{"formula": "Ba2CuAu4Ge3", "sg": "P-4m2, no. 115", "xc": "r2SCAN", "states at Fermi level with spin-orbit coupling [per eV per atom]": 0.40}
{"formula": "Zr2AgIn", "sg": "P4/mmm, no. 123", "xc": "r2SCAN", "nearest neighbours (Zr–Ag) [Å]": 3.01, "nearest neighbours (Zr–In) [Å]": 3.12}
{"formula": "MgAg4Ga3", "sg": "C2/m, no. 12", "xc": "r2SCAN", "colour CIELAB (L*)": 91, "colour CIELAB (a*)": 2, "colour CIELAB (b*)": 3, "colour CIELAB (C*)": 4}
{"formula": "Sr3ZnRhO6", "sg": "R-3c", "xc": "r2SCAN", "absorption of a small sphere in water (400 to 700 nm) [μm²/μm³]": 2.4, "absorption of a small sphere in water (700 to 1350 nm) [μm²/μm³]": 3.0}
{"formula": "MnIr3", "sg": "C2/m", "xc": "r2SCAN", "states at Fermi level with spin-orbit coupling [per eV per atom]": 0.72, "cohesive energy with spin-orbit coupling [eV/atom]": 5.83}
{"formula": "CaMn2O4", "sg": "Cmcm, no. 63", "xc": "HSE06", "computed band gap [eV]": 1.63}
{"formula": "Mo17O47", "sg": "P1, no. 1", "xc": "r2SCAN+U", "volume [Å³ per atom]": 13.6}
{"formula": "Sc6S5", "sg": "C2/m", "xc": "r2SCAN", "bulk modulus [GPa]": 96}